First-principles data

With r2SCAN, we obtain for RhRu₂O₆ [P4₂/mnm] a crystal density of 7.10 g/cm3, a ΔE vs. competing phases of -3 meV atom⁻¹ and a Fermi-level density of states of 0.23 per eV per atom. Calculations on Mo3PN4 [P63/mcm] with r²SCAN+rVV10 yield a crystal density of 7.22 g/cm3, a ΔE vs. competing phases of 289 meV atom⁻¹, a cohesive energy per atom of 5.44 eV atom⁻¹ and a Fermi-level density of states of 0.53 per eV per atom. Calculations on Co₃AsP [R3m] with r²SCAN+rVV10 yield a crystal density of 7.84 g/cm3, a ΔE vs. competing phases of 35 meV atom⁻¹, a cohesive energy per atom of 4.65 eV atom⁻¹ and a Fermi-level density of states of 0.48 per eV per atom. Calculations on Zr₃NbNi₂ [Fd3̄m] with r2SCAN yield a crystal density of 7.51 g/cm3, a ΔE vs. competing phases of 102 meV atom⁻¹, a cohesive energy per atom of 5.67 eV atom⁻¹ and a Fermi-level density of states of 1.10 per eV per atom. With r2SCAN, we obtain for CoSn₂Si₂ [P1] (no spin) a crystal density of 5.16 g/cm3, a cohesive energy per atom of 4.28 eV atom⁻¹ and a Fermi-level density of states of 0.234 per eV per atom. With r²SCAN+rVV10, we obtain for LaBiS₃ [P2₁/m] a crystal density of 5.68 g/cm3 and a cohesive energy per atom of 4.66 eV atom⁻¹. With r²SCAN+U, we obtain for Ga₄Ti₃O₁₂ [P1] (no spin) a crystal density of 4.78 g/cm3. When BaVS3 (hexagonal, P63/mmc) is measured, the density is 4.28 g/cm³ (X-ray diffraction). With r²SCAN+rVV10, we obtain for BaVS₃ [Cmcm] a crystal density of 3.99 g/cm3, a ΔE vs. competing phases of 40 meV atom⁻¹ and a cohesive energy per atom of 4.93 eV atom⁻¹. Calculations on BaMnTaO₅ [C2/m] with r²SCAN+U yield a crystal density of 7.40 g/cm3 and a ΔE vs. competing phases of 18 meV atom⁻¹. Calculations on Cu₂AsF [P2₁] with r²SCAN+rVV10 yield a crystal density of 6.63 g/cm3, a ΔE vs. competing phases of 47 meV atom⁻¹, a cohesive energy per atom of 3.77 eV atom⁻¹ and a Fermi-level density of states of 0.25 per eV per atom. With r²SCAN+rVV10, we obtain for Cr₂IrSe₅ [P1̄] a crystal density of 7.17 g/cm3, a cohesive energy per atom of 4.17 eV atom⁻¹ and a Fermi-level density of states of 0.378 per eV per atom. Calculations on Ga₅Ge₂Bi [R3̄m] with r2SCAN yield a crystal density of 5.74 g/cm3, a ΔE vs. competing phases of 45 meV atom⁻¹, a cohesive energy per atom of 2.99 eV atom⁻¹ and a Fermi-level density of states of 0.01 per eV per atom. Calculations on NiAs-type CrTe [P6₃/mmc] with r2SCAN yield a crystal density of 6.28 g/cm3, a ΔE vs. competing phases of 30 meV atom⁻¹, a cohesive energy per atom of 3.25 eV atom⁻¹ and a Fermi-level density of states of 0.38 per eV per atom. Calculations on YBiCoS₅ [Pmn2₁] with r²SCAN+rVV10 yield a crystal density of 5.52 g/cm3, a ΔE vs. competing phases of 149 meV atom⁻¹ and a cohesive energy per atom of 4.35 eV atom⁻¹. With r²SCAN+rVV10, we obtain for Cs₂MgTe₂ [P4₂/mcm] a crystal density of 4.14 g/cm3, a ΔE vs. competing phases of 36 meV atom⁻¹ and a cohesive energy per atom of 2.93 eV atom⁻¹. With r²SCAN+U, we obtain for Fe₃Ti₂O₈ [Cmc2₁] a crystal density of 4.53 g/cm3 and a ΔE vs. competing phases of 93 meV atom⁻¹.